DFT results

Formula & Space group & Case & Functional & Result \\
\hline
monoclinic Ge2Bi2Te5 & Cm, no. 8 & ε_[010] = -3%, uniaxial & DFT-PBEsol & energy difference ΔE with respect to the unstrained lattice 12.06 meV atom⁻¹; uniaxial stress (tension positive) -4.178 GPa \\
orthorhombic ordered AlP0.25As0.75 & Pmm2, no. 25 & (001) in-plane biaxial strain of -0.8% & SevenNet-l3i5 (machine-learned potential) & energy difference ΔE with respect to the unstrained lattice 0.869 meV atom⁻¹; average in-plane stress (σxx + σyy)/2 (tensile > 0) -0.761 GPa \\